First-principles data

| crystal | space group | system | theory | remark | work function φ [eV] |
|---|---|---|---|---|---|
| YTi2Rh3 | P4/mmm | (110) surface, 8.7 Å film | DFT (PBEsol) | - | 3.85 |
| Pd1 Rh1 Sc2 | P4/mmm | (110) facet, d_slab = 11.3 Å | DFT (r2SCAN) | - | 3.89 |
| Ta2PtAl3 | P63/mmc | (10-10) surface, 13.4 Å film | DFT (PBEsol) | - | 4.12 |
| Y6Ga2Al | P-62m | (10-10) surface, 20.2 Å film | BEEF-vdW | - | 3.03 |
| Mo1 S1 Se1 | - | sulfur-site chlorine in a sheet, substitution level 1/12 | DFT-LDA | doubtful | 4.58 |
| Ca2 Ir2 Ni1 | Immm | (100) facet, d_slab = 4.3 Å | DFT (r2SCAN) | - | 3.14 |
| C2 N2 Ti3 V1 | Cm | (010) facet, d_slab = 7.4 Å | DFT (r2SCAN) | - | 3.51 |
| Pd3 V1 | Pm-3m | (111) facet, d_slab = 11.1 Å | optB86b-vdW | - | 5.12 |
| Sc4HfAl2 | R-3m | (10-11) surface, 8.2 Å film | DFT (r2SCAN) | - | 2.87 |
| Al1 Co2 Ir1 | - | slab cut parallel to the (110) plane, around 7 Å in thickness | DFT (r2SCAN) | doubtful: the cell isn't fully relaxed | 4.64 |
| Ag5 Cu4 | Fmm2 | (010) facet, d_slab = 11.8 Å | DFT (r2SCAN) | - | 4.27 |
| Ag4 Cu3 | C2/m | (001) facet, d_slab = 22.6 Å | r²SCAN+D4 | - | 4.19 |
| Nb3 Ta1 Ti2 | P-1 | (001) facet, d_slab = 13.8 Å | vdW-DF-cx | - | 4.19 |
| Ag1 As1 La2 | Cmcm | (001) facet, d_slab = 8.8 Å | DFT (r2SCAN) | - | 2.96 |
| Hf3 Si2 | - | slab cut parallel to the (101) plane, around 8 Å in thickness | DFT (r2SCAN) | - | 3.75 |
| La1 Se1 Sn1 | P4/nmm | (100) facet, d_slab = 16.7 Å | DFT (PBEsol) | - | 3.63 |